Task: estimate the HSE06+rVV10 on r2SCAN+rVV10 geometries result for single Cu atom on S-deficient freestanding monolayer 1T-TiS₂, with a closest pair of S atoms removed from the top and bottom surfaces (remark: not checked against measurements; the empty opening is metastable; a trap on the path costs more to leave; assumes that the spin changes freely).
Answer: permeation barrier across the sheet, referenced to the landing site 0.41 eV

Q: What does rev-vdW-DF2 on r2SCAN+rVV10 geometries give for single Bi atom on freestanding graphene with a V3 defect (remark: not checked against measurements; leaving the opening costs more)?
A: The permeation barrier across the sheet, referenced to the landing site is 2.94 eV.

Q: What does r2SCAN+rVV10 give for one Nb atom on free-standing graphene with a single C vacancy (remark: not checked against measurements; leaving the opening costs more)?
A: The permeation barrier across the sheet, referenced to the landing site is 4.11 eV.

Q: What does HSE06+rVV10 on r2SCAN+rVV10 geometries give for single Al atom on free-standing monolayer 1H-MoS₂ with a V_MoS3 vacancy complex (one Mo and three neighbouring S, cut from the upper face) (remark: not checked against measurements; the top is a crossing of two electronic states; leaving the opening costs more)?
A: The Eb(top→bottom) through the sheet, referenced to the landing site is 0.42 eV and the ΔE‡ for upward passage through the sheet, relative to the landing site on the lower face is 0.01 eV.

Task: estimate the RPBE on r2SCAN+rVV10 geometries result for one Zn atom on free-standing monolayer 1H-WS2 with a vacancy of one W and three of its S neighbours (cut from the upper face) (remark: not checked against measurements; leaving the opening costs more).
Answer: Eb(top→bottom) through the sheet, referenced to the landing site 0.15 eV and ΔE‡ for upward passage through the sheet, relative to the landing site on the lower face 0.07 eV

Task: estimate the r2SCAN+rVV10 result for one iridium atom on an unsupported 1T-phase HfSe₂ monolayer with one selenium vacancy on the upper side (remark: not checked against measurements; may not be converged; leaving the opening costs more).
Answer: Eb(top→bottom) through the sheet, referenced to the landing site 1.57 eV and ΔE‡ for upward passage through the sheet, relative to the landing site on the lower face 0.95 eV

Q: What does r2SCAN+rVV10 give for Ni/h-BN free-standing monolayer with a pentagon-heptagon grain boundary, tilt angle 21.8°, homoelemental B-B bonds (one Ni atom) (remark: not checked against measurements)?
A: The Eb(top→bottom) through the sheet, referenced to the landing site is 1.44 eV and the ΔE‡ for upward passage through the sheet, relative to the landing site on the lower face is 1.03 eV.

Task: estimate the r2SCAN+rVV10 result for one Sc atom on free-standing graphene with a 21.8° tilt boundary of pentagons and heptagons (remark: not checked against measurements).
Answer: permeation barrier across the sheet, referenced to the landing site 5.97 eV

Q: What does r2SCAN+rVV10 give for one Co atom on free-standing pristine monolayer 1T-HfS2 (remark: not checked against measurements)?
A: The permeation barrier across the sheet, referenced to the landing site is 2.42 eV.

Task: estimate the HSE06+rVV10 on r2SCAN+rVV10 geometries result for single Cu atom on freestanding 1H-phase WS₂ monolayer with both S atoms removed from each of two neighbouring columns (remark: not checked against measurements).
Answer: permeation barrier across the sheet, referenced to the landing site 2.16 eV

Q: What does HSE06+rVV10 on r2SCAN+rVV10 geometries give for lone Ag atom on a substrate-free pristine 1T-HfS₂ single layer (remark: not checked against measurements; may not be converged)?
A: The permeation barrier across the sheet, referenced to the landing site is 3.54 eV.

Task: estimate the rev-vdW-DF2 on r2SCAN+rVV10 geometries result for lone Y adatom on a suspended 1H-MoS₂ sheet, one layer thick, with a 21.8° tilt boundary of pentagons and heptagons with Mo-Mo bonds (remark: not checked against measurements).
Answer: permeation barrier across the sheet, referenced to the landing site 4.11 eV

Q: What does rev-vdW-DF2 on r2SCAN+rVV10 geometries give for single Ag atom on suspended single-layer GaS with one V_S in the top face (remark: not checked against measurements)?
A: The Eb(top→bottom) through the sheet, referenced to the landing site is 2.01 eV and the ΔE‡ for upward passage through the sheet, relative to the landing site on the lower face is 1.13 eV.

Task: estimate the HSE06+rVV10 on r2SCAN+rVV10 geometries result for an isolated Li atom on suspended single-layer h-BN containing a V_B, strained 2% biaxially in tension (remark: not checked against measurements; leaving the opening costs more).
Answer: permeation barrier across the sheet, referenced to the landing site 1.38 eV

Task: estimate the HSE06+rVV10 on r2SCAN+rVV10 geometries result for one Bi atom on free-standing monolayer 1H-WS2 with two neighbouring S vacancies in the upper face (remark: not checked against measurements).
Answer: Eb(top→bottom) through the sheet, referenced to the landing site 7.85 eV and ΔE‡ for upward passage through the sheet, relative to the landing site on the lower face 4.90 eV

Task: estimate the RPBE on r2SCAN+rVV10 geometries result for one Na atom on free-standing monolayer 1H-WSe2 with a vacancy of one W and three of its Se neighbours (cut from the upper face) (remark: not checked against measurements; leaving the opening costs more).
Answer: Eb(top→bottom) through the sheet, referenced to the landing site 1.09 eV and ΔE‡ for upward passage through the sheet, relative to the landing site on the lower face 1.04 eV

Q: What does RPBE on r2SCAN+rVV10 geometries give for lone Zr atom on a substrate-free pristine 1T-SnS₂ single layer (remark: not checked against measurements; a trap on the path costs more to leave; assumes that the spin changes freely)?
A: The permeation barrier across the sheet, referenced to the landing site is 1.54 eV.

Task: estimate the HSE06+rVV10 on r2SCAN+rVV10 geometries result for a single Au adatom on free-standing graphene containing a reconstructed V2(555-777) divacancy (remark: not checked against measurements).
Answer: permeation barrier across the sheet, referenced to the landing site 5.10 eV

Q: What does HSE06+rVV10 on r2SCAN+rVV10 geometries give for isolated Ca atom on a suspended pristine InSe monolayer (remark: not checked against measurements; may not be converged; a trap on the path costs more to leave)?
A: The permeation barrier across the sheet, referenced to the landing site is 0.64 eV.

Task: estimate the r2SCAN+rVV10 on rev-vdW-DF2 geometries result for single Pb atom on freestanding 1H-NbS₂ monolayer with one S vacancy in the top S layer (remark: not checked against measurements; noisy, as this method makes the sheet falsely magnetic).
Answer: Eb(top→bottom) through the sheet, referenced to the landing site 5.54 eV and ΔE‡ for upward passage through the sheet, relative to the landing site on the lower face 5.51 eV

Q: What does rev-vdW-DF2 on r2SCAN+rVV10 geometries give for one rhodium atom on an unsupported 1T-phase PtS₂ monolayer with one sulfur vacancy on the upper side (remark: not checked against measurements)?
A: The Eb(top→bottom) through the sheet, referenced to the landing site is 2.38 eV and the ΔE‡ for upward passage through the sheet, relative to the landing site on the lower face is 1.66 eV.

Task: estimate the HSE06+rVV10 on r2SCAN+rVV10 geometries result for lone zinc atom on a free-standing one-layer 1H-MoS₂ membrane with a top-side S vacancy dimer (remark: not checked against measurements; assumes that the spin changes freely).
Answer: Eb(top→bottom) through the sheet, referenced to the landing site 3.79 eV and ΔE‡ for upward passage through the sheet, relative to the landing site on the lower face 2.69 eV

Task: estimate the HSE06+rVV10 on r2SCAN+rVV10 geometries result for single Ta atom on suspended single-layer GaSe with one V_Se in the top face (remark: not checked against measurements; the atom pulls one of the sheet's from its place; a trap on the path costs more to leave; from below, a trap on the path costs more to leave; leaving the opening costs more).
Answer: Eb(top→bottom) through the sheet, referenced to the landing site 0.63 eV and ΔE‡ for upward passage through the sheet, relative to the landing site on the lower face 0.86 eV

Q: What does r2SCAN+rVV10 give for single K atom on free-standing monolayer 1H-WSe₂ with a V_WSe6 vacancy complex (one W and its six Se neighbours missing) (remark: not checked against measurements; the empty opening is metastable; leaving the opening costs more)?
A: The permeation barrier across the sheet, referenced to the landing site is 0.86 eV.

Q: What does HSE06+rVV10 on r2SCAN+rVV10 geometries give for individual Cs atom on a substrate-free, vacancy-free h-BN single layer (remark: not checked against measurements)?
A: The permeation barrier across the sheet, referenced to the landing site is 13.96 eV.

Q: What does rev-vdW-DF2 on r2SCAN+rVV10 geometries give for single Ti atom on freestanding 1H-phase WSe₂ monolayer with both Se atoms removed from each of two neighbouring columns (remark: not checked against measurements; assumes that the spin changes freely; leaving the opening costs more)?
A: The permeation barrier across the sheet, referenced to the landing site is 1.12 eV.

Task: estimate the HSE06+rVV10 on r2SCAN+rVV10 geometries result for Cu adatom on free-standing single-layer 1T-PtSe₂ with a V_Pt monovacancy (remark: not checked against measurements; may not be converged; a trap on the path costs more to leave; from below, a trap on the path costs more to leave; leaving the opening costs more; this method shows no barrier at that structure).
Answer: Eb(top→bottom) through the sheet, referenced to the landing site -0.15 eV

Task: estimate the r2SCAN+rVV10 result for individual Ti atom on substrate-free graphene with an isolated C monovacancy (remark: not checked against measurements; leaving the opening costs more).
Answer: permeation barrier across the sheet, referenced to the landing site 3.78 eV

Q: What does RPBE on r2SCAN+rVV10 geometries give for one antimony atom on an unsupported 1T-phase ZrS₂ monolayer with one sulfur vacancy on the upper side (remark: not checked against measurements; may not be converged)?
A: The Eb(top→bottom) through the sheet, referenced to the landing site is 3.25 eV and the ΔE‡ for upward passage through the sheet, relative to the landing site on the lower face is 1.87 eV.

Q: What does RPBE on r2SCAN+rVV10 geometries give for V/h-BN free-standing monolayer with a pentagon-heptagon grain boundary, tilt angle 21.8°, homoelemental B-B bonds (one V atom) (remark: not checked against measurements; assumes that the spin changes freely)?
A: The Eb(top→bottom) through the sheet, referenced to the landing site is 1.70 eV and the ΔE‡ for upward passage through the sheet, relative to the landing site on the lower face is 1.36 eV.

Q: What does r2SCAN+rVV10 give for single Ag atom on unsupported 1H-phase MoSe₂ monolayer with one substitutional O at an upper-face Se site (remark: not checked against measurements)?
A: The Eb(top→bottom) through the sheet, referenced to the landing site is 3.92 eV and the ΔE‡ for upward passage through the sheet, relative to the landing site on the lower face is 3.80 eV.

Q: What does rev-vdW-DF2 on r2SCAN+rVV10 geometries give for one Pt atom on suspended monolayer 1H-MoS₂ where the two S atoms of one column are both exchanged for O (remark: not checked against measurements)?
A: The permeation barrier across the sheet, referenced to the landing site is 3.84 eV.